With PBEsol ΔSCF on HSE06 geometries, we obtain for a Si atom (bonded to 2 O at 1.65 to 1.66 Å, 1 C at 2.07 Å and 1 Si at 2.46 Å; 1.4 Å from the defect's centre; 1.5 Å into the amorphous SiO2 from the interface at the C face (000-1) of 4H-SiC) at an O vacancy (charge 0; 2.3 Å into the amorphous SiO2 from the interface at the C face (000-1) of 4H-SiC) in a stack of nitrided SiO2 on the polar faces of 4H-SiC (remark: atoms' shifts narrowly missed their lab check; one small model of the interface; the frozen core made Si's shifts 12% too large in test molecules; includes this model's interface dipole) a core-level Si 2p binding-energy shift (relative to the mean line inside the 4H-SiC without the defect) of 1.65 eV, an initial-state part of the Si 2p shift (relative to the mean line inside the 4H-SiC without the defect) of 1.21 eV and a final-state (screening) part of the Si 2p shift (relative to the mean line inside the 4H-SiC without the defect) of 0.44 eV.